## cubic RuTi in No. 221, Sc impurity, chemical-potential range limited by precipitation of the pure elements or by vacancies forming spontaneously, without other compounds as competing phases
RPBE on r2SCAN geometries results
remark: the same calculation in r2SCAN missed its lab check; may not be converged with the cell's size; this route is in doubt
equilibrium activation energy for diffusion by the Ru vacancy mechanism, relative to its most stable site (Ru-rich limit): 9.82 eV
activation energy for Ru-vacancy-mediated diffusion at equilibrium under Ti-rich conditions, referenced to the most stable site: 5.38 eV